DFT results

When ordered Rb0.5Na0.5AlBiSb3 [Pmn2_1] is calculated with HSE06 hybrid DFT, the theoretical direct band gap is 0.71 eV.

When niobium(III) nitride [P-62m] is calculated with r2SCAN meta-GGA, the ρ_calc is 7.75 g cm⁻³, the E_hull (compound itself excluded from the hull) is -103 meV per atom, the E_coh is 6.95 eV atom⁻¹ and the density of states at the Fermi level is 0.12 per eV per atom. In the lab, NbN (NaCl type, Fm-3m) shows a cohesive energy of 7.49 eV per atom. In the lab, NbN (phase not stated) shows a density of 8.4 g/cm³ (298 K).